HSE06 on r2SCAN geometries predicts that a Zn atom (bonded to 4 O; 2.40 Å from the defect) at interstitial H (charge -1; as a hydroxyl; nearest metals Zn at 2.2 Å, Zn at 2.4 Å, Zn at 2.5 Å, Zn at 2.5 Å and Zn at 2.6 Å) in amorphous indium zinc oxide with an atomic In:Zn ratio of 1:2 (remark: such values missed their lab check; a learned potential made the glass; it may ionize in a larger cell; metals trap two of the electrons, and in HSE06 such forms are almost never as stable as charge +1; includes a lasting rearrangement of the glass) has a ⁶⁷Zn quadrupolar coupling constant C_Q of 25.0 MHz.
optB88-vdW//rev-vdW-DF2 predicts that Si3H8* → SiH3SiH2* + SiH3* over NiSi(111) terminated by Ni and Si, acac precoverage 1.9 nm⁻² (1.54 nm² cell, acac: acetylacetonate) (remark: the same calculation in rev-vdW-DF2 missed its lab check on clean surfaces' barriers; the surface itself rearranges; only an estimate, as no saddle converged) has an ETS − E(separately adsorbed products) of 2.18 eV and an energy of the activated complex relative to the reactant in the gas phase of 0.38 eV.
LC-ωPBE-D3(BJ)/SMD//B3LYP-D4 gives the aqueous cleavage of the Si-N bond of Si(OPO(OH)2)(OH)2-NHSiH3 (a cluster model of nitride in phosphoric acid) by OH⁻ with N(CH3)4⁺ (3 additional explicit water molecules, 1 M preassociated etchant, associative pathway) (remark: this method missed its lab check) a Gibbs energy change ΔG for forming the prereaction complex from the separated reactants at 25 °C of -94.0 kJ/mol, a G_rel of the Si–O bond-forming, H-transfer transition state TS1 (25 °C, zero at separated reactants) of -34.3 kJ/mol, a G_rel of the intermediate (adduct, 25 °C, separated reactants as reference) of -101.2 kJ/mol, a relative free energy of TS2 at 25 °C (Si-N cleavage, separated reactants taken as zero) of -87.5 kJ/mol and a product-complex free energy at 25 °C, referenced to the free reactants of -130.0 kJ/mol.
harmonic transition-state theory on RPBE//rev-vdW-DF2 gives the reaction Ru(cyclo[CCHCHCHCH])(Cp)* → Ru(Cp)* + cyclo[CCHCHCHCH]* on Al/Ru-terminated RuAl(110) (remark: an adsorbate's ring lies on the surface, and has nearly left its metal; the barrier may be too low, as DFT didn't follow the whole path) a log10 of the rate constant of the forward reaction in s⁻¹ at 200 °C of 5.8, a log10 of the rate constant of the forward reaction in s⁻¹ at 300 °C of 7.1 and a log10 of the rate constant of the forward reaction in s⁻¹ at 400 °C of 8.0.
LAK on r2SCAN geometries gives an O atom (bonded to 1 In and 2 Ga; 3.33 Å from the defect) at an O vacancy (charge 0; the missing O was bonded to 2 In and 1 Ga; nearest metals Ga at 1.6 Å, In at 2.0 Å, In at 2.3 Å, In at 3.6 Å and In at 3.7 Å) in amorphous indium gallium oxide with an atomic In:Ga ratio of 1:1 (remark: such values missed their lab check; a learned potential made the glass) a ¹⁷O quadrupole coupling constant (C_Q) of 5.56 MHz.
r2SCAN-D4/SMD//B3LYP-D4 gives the aqueous cleavage of the Si-C bond of SiF3-C6H5 (a cluster model of a low-k film, as made or after a plasma) by HF (3 additional explicit water molecules, 1 M etchant, associative mechanism) (remark: this method missed its lab check; the change with temperature is unreliable) a log10(k_Eyring/s⁻¹) per bond at 80 °C with 1 mol/L etchant of -2.5.
RPBE//r2SCAN+rVV10 predicts that a neutral Sc atom on In's site in InN (0001) surface, 2×2, In adatoms, otherwise adsorbate-free (slab model with a 1.30 nm² lateral cell) (remark: r2SCAN+rVV10 missed its lab check) has a segregation energy from layer 5 to the adatom position, negative if favorable of 3.57 eV, an adatom-bearing-site surface segregation energy relative to the fifth atomic layer (negative if favorable) of 0.40 eV, an energy change on moving the solute from the fifth atomic layer to a threefold top-layer site (negative if favourable) of 0.24 eV and a segregation energy E_seg in the third atomic layer relative to the fifth (negative if favourable) of -0.16 eV.
r2SCAN ΔSCF on r2SCAN+rVV10 geometries predicts that a surface Pt atom (bonded to 9 Pt, and to S of the adsorbate; 0.1 Å above the adsorbate-free surface's top heavy atom) beside intact adsorbed EtSH on bare Pt(111) (coverage 0.94 per nm²) (remark: its lab check passed, but had no case like this) has a Pt 4f7/2 binding energy (referenced to the Fermi level, calibrated to one measured line) of 71.58 eV, a binding energy offset of the platinum 4f7/2 photoemission peak from the substrate's own peak of 0.52 eV, an initial-state component of the Pt 4f7/2 binding energy shift with respect to the substrate line of 0.28 eV and a Pt 4f7/2 final-state shift vs. the substrate line of 0.24 eV.
HSE06 on r2SCAN+rVV10 geometries gives wurtzite AlN with 33.3% Y on the cation sublattice ((0001) film biaxially strained by -2%, one Al32Y16N48 SQS, P reversal in 48 f.u., lowest path found, path unconstrained) a computed band gap (at the transition state) of 3.96 eV.
LAK on r2SCAN geometries predicts that an O atom (bonded to 3 In; 3.44 Å from the defect) at an O vacancy (charge 0; the missing O was bonded to 3 In; nearest metals In at 1.7 Å, In at 2.1 Å, In at 3.4 Å, In at 3.6 Å and In at 3.8 Å) in amorphous indium zinc oxide with an atomic In:Zn ratio of 2:1 (remark: such values missed their lab check; a learned potential made the glass; it may ionize in a larger cell) has a ¹⁷O quadrupole coupling constant (C_Q) of 4.04 MHz.
DD-r2SCAN predicts that Cu on Zn's site next to Si on Zn's site in wurtzite ZnO in P63mc (in its lowest form at each charge) (remark: not checked against measurements) has a P_min (q = +2, EF at VBM), lowest principal value of the elastic dipole tensor Pij (P > 0 for expansion) of -2.1 eV, an intermediate principal value of the force dipole tensor (elastic dipole, positive for dilation of the crystal) in the +2 charge state, EF at the valence band top of 2.1 eV and a largest elastic dipole eigenvalue at charge +2, Fermi energy at the valence-band maximum (positive if the lattice expands) of 3.7 eV.
HSE06 gives O on As's site next to interstitial H in zinc-blende GaAs in F-43m (net spin 1 μB at charge +1 and 0 μB at charge 0, in a metastable form at charge 0) (remark: one charge is never the lowest (negative U); it has rearranged away from the named sites; such energies were too low in their lab check) a classical (Franck-Condon) emission energy for radiative electron capture at charge +1 of 0.26 eV and a vertical valence-band-to-defect transition energy, initial charge +1 of 1.09 eV.